First-principles data

At the r²SCAN level, a C–Ge defect pair (C(Si)–Ge(Si)) in α-quartz SiO2 (space group P3_221, trigonal) (charge +1, C1 symmetry, local vibrational mode: the 2nd highest of 2) (remark: its lab check passed, but had no case like this) shows a ¹²C→¹³C isotope shift of the harmonic frequency for the defect's C atom of -38.8 cm-1.

According to r²SCAN, a C–Sr defect pair (C(O)–Sr(Hf)) in monoclinic HfO2 (charge +4, at a 3-fold site of O, C1 symmetry, local vibrational mode: the 4th highest of 4) (remark: its lab check passed, but had no case like this; may lie within the host's longitudinal optical band) has a ¹²C→¹³C isotope shift of the harmonic frequency for the defect's C atom of -21.6 cm-1.